Simulation summary

compound; space group; system; theory; remark; result
Ga3In4P6As; Imm2; S_P (site 6 of 6), site fraction 1/12; PET-MAD-S 1.6 (machine-learned potential); -; substitution energy -0.16 eV
Y-Pd compound Y3Pd2; R-3; neutral Pd_i, calculated in a cell of 30 atoms; DFT-HSE06; -; density of states within about 0.4 eV of the Fermi level 0.732 states/eV per atom
LiSbF6; R-3; (10-10) surface, 4.5 Å film; r2SCAN+D3(BJ)-ATM+SOC; -; surface energy 1.65 J/m2
BaMg2MnSe4; Cmcm; neutral Se vacancy (next to 3 Mg and 1 Mn), 32-atom cell; PBEsol+DMFT; -; "largest lasting moment of a d shell in the paramagnet 4.828 μB; largest instantaneous moment of a d shell 4.846 μB"
Sr-Ca-Ag compound Sr2CaAg3; P-3m1; (10-10) slab, d_slab = 9.3 Å; DFT-HSE06; doubtful: it includes the strain energy of another functional's geometry; surface energy 0.56 J/m2
CrRu2; Pnma; (100) surface, 7.7 Å film; r2SCAN+rVV10; -; density of states within about 0.2 eV of the Fermi level 1.076 states/eV per atom
yttrium scandium carbide Y2ScC; C2/c; -; DFT-PBEsol; doubtful: it relaxed to a cell whose proportions differ from the given one's by over 8%; "longitudinal speed of sound in a polycrystal 5.035 km/s; transverse speed of sound in a polycrystal 2.909 km/s; elastic Debye temperature 340.0 K"
Ti-Nb-Mo compound TiNb2Mo; F-43m; (110) slab, d_slab = 6.8 Å; mBEEF; -; work function 4.54 eV
BSe (boron monoselenide); -; Si_B in a sheet, site fraction 1/32; HISS; doubtful; work function 2.48 eV
Sn3TiS7Se; R3m; neutral V_Sn, relative to the pure elements, supercell of 24 atoms; DFT-PBEsol; -; defect formation energy 1.84 eV
Nb-Ni-Sn compound NbNiSn; P63/mmc; neutral V_Sn, relative to the pure elements, supercell of 36 atoms; DFT-PBEsol; -; defect formation energy 2.79 eV
Tl2SeI4; I4/mmm; (101) surface, 11.7 Å film; DFT-HSE06; -; theoretical band gap 2.21 eV